Simulation summary

With r2SCAN+D3(BJ), we obtain for ordered HfS$_{0.5}$SeTe$_{0.5}$ [P3m1] (shear strain of +2.25% between the [11-20] and [0001] directions) a calculated energy gap of 0.00 eV.
With MS2, we obtain for ordered Hf$_{0.5}$Zr$_{0.5}$O$_2$ [P-4m2] a calculated energy gap of 4.64 eV.
With DFT-HSE06, we obtain for TiPtSe$_2$Te$_2$ [P-3m1] (at a pressure of 1 GPa) a calculated energy gap of 0.00 eV.
Calculations on ScTaO$_4$ [P2$_1$/c] ((001) in-plane biaxial strain of -1.2%) with LAK yield a calculated energy gap of 4.45 eV.